[LAK ΔSCF on r²SCAN geometries] low-density non-crystalline InGaZnO4 (mass density 5.53 g/cm³), Ga atom (neighbours O at 1.82, 1.83 and 1.85 Å; H at 1.63 Å; nearest metal Zn at 3.10 Å; 1.63 Å from the defect) at an O vacancy holding one H (charge +1; as H on metal; the missing O was bonded to 1 Ga and 2 Zn; nearest metals Zn at 2.1 Å, Ga at 2.2 Å, Zn at 2.5 Å, Zn at 3.3 Å and Ga at 3.8 Å) (remark: not checked against measurements; a learned potential made the glass; includes a lasting rearrangement of the glass; without the cell's charged background, about 0.2 eV higher per unit of positive charge): XPS chemical shift ΔE_b of the Ga 2p level relative to its mean in the defect-free film = -0.39 eV